DFT results

Crystal  Space group  Case  Functional  Remark  Result  experimental value
(10-11)-oriented ε-titanium(II) oxide surface  -  film 9.5 angstroms in thickness  DFT-PBEsol  -  average distance from each atom to its closest neighbor 1.964 Å; slab thickness between the outermost nuclei 8.768 Å; smallest interatomic separation 1.894 Å  -
ordered Sb2S0.5Se0.5Te2  C2/m, #12  sheet, 2-layer stack  DFT-HSE06  -  valence band maximum below the vacuum level 4.93 eV  -
iron monoboride (FeB)  Pnma, #62  (001) surface plane, film 4.0 angstroms in thickness  DFT-PBEsol  -  WF 4.88 eV  FeB (Pnma): work function = 3.6 eV
ordered Mg0.75Zn0.25O  Cmmm, #65  neutral O vacancy (V_O) (next to 4 Mg and 2 Zn), supercell of 32 atoms  HSE06@PBE  -  theoretical width of the largest electronic gap close to EF 3.265 eV; theoretical HOMO-LUMO gap 3.265 eV  -
MnP-type platinum monosilicide  -  neutral Si vacancy (V_Si), in the silicon-rich limit, using a cell of 32 atoms  MACE-MPA-0 (machine-learned potential)  -  defect formation energy 0.87 eV  -
Au4GeKSn  Ima2, #46  -  DFT-r2SCAN  doubtful: it includes the strain energy of another functional's geometry  energy of mixing ΔE_mix (reference states: KAu4Sn2 and KAu4Ge2, both in space group I4/mcm) 5.909 meV/atom  -
tetragonal PbTiO3  P4mm  -  DFT-r2SCAN  -  theoretical width of the largest electronic gap close to EF 2.298 eV; theoretical HOMO-LUMO gap 2.298 eV  -
barium silicide (BaSi2)  P6/mmm, #191  (11-20) surface plane, film 4.1 angstroms in thickness  PBE+D3(BJ)  doubtful: it includes the strain energy of another functional's geometry  surface formation energy 0.73 J/m²  -
(100)-oriented CoFeMn surface  Fmm2, #42  film 4.1 angstroms in thickness  DFT-PBEsol  -  WF 4.06 eV  -
BiSbSe2Te  R3m, #160  sheet, 1 monolayer  PBE+D3  doubtful: it includes the strain energy of another functional's geometry  E_form -0.18 eV/atom  -
InGaSe2  Pm  -  DFT (LDA)  -  hole conductivity effective mass (directional harmonic mean) 0.096 m_e  -
Hf6C5  C2/m  neutral Hf vacancy (site 2 of 2), 33-atom cell, C-rich  DFT-PBEsol  -  defect formation energy 5.57 eV  -
WMoS2Se2  P-6m2  Sc substituting for W, 1 in 4  DFT-PBE  doubtful: it includes the strain energy of another functional's geometry  substitution energy E_sub -0.16 eV  -
Al2Cu3Ni3  R-3m, #166  -  DFT-PBE  -  E_form -0.29 eV/atom  -
AsBeGeP  R3m, #160  -  DFT-r2SCAN  doubtful: it includes the strain energy of another functional's geometry  E_form -0.21 eV/atom  -
Ni3Al4  C2/m  (001) surface, 6.2 Å film  DFT-r2SCAN  -  density of states within about 0.2 eV of the Fermi energy 0.613 states/eV per atom  -